Computed values

compound  space group  method  remark  maximum local spin moment [Bohr magnetons]  directionally averaged hole effective mass (harmonic mean) [m_e]
NaFeI4  I-4  PBEsol  not the ground state  3.571  0.978